DFT (PBEsol) predicts that a vanadium-for-tin substitution in dolomite-type BaB2SnO6 (on 1 of 4 sublattice sites) has a substitution energy of -1.36 eV.
PET-OMat-S (machine-learned potential) gives Co substituting for Ni in MgScNi4 [F-43m] (1 in 16) a substitution energy of 0.43 eV.
r2SCAN meta-GGA predicts that a platinum-for-iridium substitution in rhombohedral Ru4Ir [R-3m, No. 166] (on 1 of 7 sublattice sites) has a substitution energy of 0.13 eV.
SevenNet-0 (machine-learned potential) gives a rhenium-for-copper substitution in L12 PtCu3 (on 1 of 24 sublattice sites) a substitution energy of 0.97 eV.
HSE06 hybrid DFT predicts that a magnesium-for-palladium substitution in kotulskite (PdTe) [P6_3/mmc, No. 194] (on 1 of 16 sublattice sites) has a substitution energy of -0.55 eV.
PET-OMAD-S (machine-learned potential) gives a gallium-for-gold substitution in tetragonal Au4Cu4Ge [I4/mmm, No. 139] (on 1 of 12 sublattice sites) a substitution energy of -0.43 eV.
HSE06 hybrid DFT gives Zn substituting for Ga (14-fold site) in Rh2NiGa3 [P4/mmm] (1 in 12) (remark: doubtful: it includes the strain energy of another functional's geometry) a substitution energy of 0.11 eV.
optPBE-vdW predicts that a titanium-for-scandium substitution in trigonal YScCu2Ga2 [P-3m1, No. 164] (on 1 of 6 sublattice sites) (remark: doubtful: it includes the strain energy of another functional's geometry) has a substitution energy of 0.68 eV.
AM05 gives a vanadium-for-tantalum substitution in hexagonal TaNb2AlB8 [P6/mmm, No. 191] (on 1 of 4 sublattice sites) (remark: doubtful: it includes the strain energy of another functional's geometry) a substitution energy of -0.12 eV.
r2SCAN meta-GGA gives a cadmium-for-copper substitution in monoclinic ordered CuInS1.5Te0.5 [C2, No. 5] (on 1 of 8 sublattice sites) a substitution energy of 0.38 eV.
optB88-vdW gives a hafnium-for-zirconium substitution (3-fold site) in Zr3AlC2 MAX phase [P6_3/mmc, No. 194] (on 1 of 24 sublattice sites) (remark: doubtful: it includes the strain energy of another functional's geometry) a substitution energy of -0.03 eV.
HSE06 hybrid DFT predicts that Ba substituting for La in LaPt2B [P3212] (1 in 9) has a substitution energy of 1.69 eV.